Computed values

Crystal & Case & Functional & Remark & Result \\
\hline
amorphous SiO2 with 4.1 OH per nm² & reaction [C2H3O2]* + TiCl4 → Cl* + [C2H3O2]TiCl3 at a full inhibitor layer of acetic acid (bound by AcOH + OH* → C2H3O2* + H2O; 3.4 per nm²), 1.45 nm² cell, gas at 10 Pa & transition-state theory on ωB97M-V//r2SCAN+rVV10 & not checked against measurements; an unconfirmed saddle; one patch of a glass that a learned potential made; the slab has a lower form; with estimated vibrations & log10 of the rate constant of the reaction from the adsorbed state in s⁻¹ (250 °C) -0.1 \\
a-Si$_{3}$N$_{4}$ with an areal density of 4.3 per nm² for NH$_{2}$ and 4.3 per nm² for NH & reaction [C7H5O2]* + MoO2Cl2 → Cl* + [C7H5O2]MoO2Cl at a full inhibitor layer of benzoic acid (bound by PhCOOH + NH2* → C7H5O2* + NH3; 4.3 per nm²), less one molecule per cell,, 1.16 nm² cell, gas at 10 Pa & transition-state theory on optB88-vdW//r2SCAN+rVV10 & not checked against measurements; from a constrained structure, not a true saddle; its edge-sharing tetrahedra may be unusually reactive; one patch of a glass that a learned potential made; the slab has a lower form; the true top may be higher; with estimated vibrations & log10 of the rate constant of the reaction from the adsorbed state in s⁻¹ (400 °C) 1.1 \\